compound; symmetry; method; C44 [GPa]; Voigt-Reuss-Hill Poisson ratio ν_VRH
AlCo₃Cu₄; P3m1, #156; PET-OMat-S (machine-learned potential); 53.16; 0.326